Computed values

r²SCAN run on NaNbS6 [Cc] finished: m* (hole polaron) = 5.1 m₀
r²SCAN run on orthorhombic HfInAgS4 [No. 74] finished: m* (hole polaron) = 0.77 m₀
r²SCAN run on A-type Pm2O3 finished: m* (hole polaron) = 3.4 m₀
r²SCAN run on tetragonal InZn2CuSe4 [No. 121] finished: m* (hole polaron) = 0.80 m₀
r²SCAN run on tetragonal Ga2MgSiAs4 [No. 121] finished: m* (hole polaron) = 0.38 m₀
r²SCAN run on arsenopyrite-type RuSbTe [P21/c] finished: m* (hole polaron) = 0.94 m₀
r²SCAN run on monoclinic YS2 [No. 12] finished: m* (hole polaron) = 1.6 m₀
r2SCAN+rVV10 and r2SCAN run on monoclinic SrSb2O4 [No. 12] finished: m* (hole polaron) = 5.9 m₀
r2SCAN+rVV10 and r2SCAN run on tetragonal BaSe2S [No. 113] finished: m* (hole polaron) = 3.4 m₀
r²SCAN run on wurtzite-stannite CdCu2GeS4 [No. 31] finished: m* (hole polaron) = 0.94 m₀
r²SCAN run on ramsdellite TiO2 [Pnma] finished: m* (hole polaron) = 4.9 m₀
r2SCAN+rVV10 and r2SCAN run on trigonal InSiS3 [No. 162] finished: m* (hole polaron) = 2.1 m₀
r2SCAN+rVV10 and r2SCAN run on chalcopyrite CdSiSb2 finished: m* (hole polaron) = 0.13 m₀
r²SCAN run on cubic TiZn2O4 [No. 227] finished: m* (hole polaron) = 3.1 m₀
r²SCAN run on monoclinic V2MgO6 [No. 12] finished: m* (hole polaron) = 20 m₀
r²SCAN run on monoclinic ordered MgGeAs1.5P0.5 [No. 5] finished: m* (hole polaron) = 0.34 m₀
r²SCAN run on tetragonal ZnBeSi2As4 [No. 82] finished: m* (hole polaron) = 0.40 m₀
r²SCAN run on VInO4-V finished: m* (hole polaron) = 3.1 m₀
r2SCAN+rVV10 and r2SCAN run on orthorhombic Ho2Se3 [No. 70] finished: m* (hole polaron) = 1.1 m₀
r²SCAN run on orthorhombic ScCuCaSeS2 [No. 63] finished: m* (hole polaron) = 1.2 m₀
r²SCAN run on tetragonal BeZn3S4 [No. 121] finished: m* (hole polaron) = 0.95 m₀
r²SCAN run on tetragonal SnCaO2S [No. 99] finished: m* (hole polaron) = 3.0 m₀
r²SCAN run on hexagonal GaInO3 [No. 194] finished: m* (hole polaron) = 6.3 m₀
r²SCAN run on monoclinic ordered ZnGeAs1.5P0.5 [No. 5] finished: m* (hole polaron) = 0.28 m₀
r²SCAN run on monoclinic Cu3PSe3S [No. 8] finished: m* (hole polaron) = 0.48 m₀
r2SCAN+rVV10 and r2SCAN run on monoclinic ordered Ba0.5Sr0.25Ca0.25S [No. 10] finished: m* (hole polaron) = 1.6 m₀
r²SCAN run on soddyite (U2SiO8·2H2O) finished: m* (hole polaron) = 10 m₀
r²SCAN run on Si [P21/m] finished: m* (hole polaron) = 0.57 m₀
r²SCAN run on trigonal PdBaTeO6 [No. 149] finished: m* (hole polaron) = 12 m₀
r²SCAN run on orthorhombic TeO2 [No. 46] finished: m* (hole polaron) = 7.0 m₀
r²SCAN run on Cu3VSe2S2 [Cmm2] finished: m* (hole polaron) = 0.79 m₀
r²SCAN run on monoclinic BiTlP2S6 [No. 4] finished: m* (hole polaron) = 4.3 m₀